Calculated properties

compound	symmetry	method	computed bandgap energy [eV]
cobalt(II) niobate (CoNb₂O₆)	P4₂/mnm	DFT-HSE06	3.1
RuNbO₄	Cmmm	DFT-r2SCAN	0.0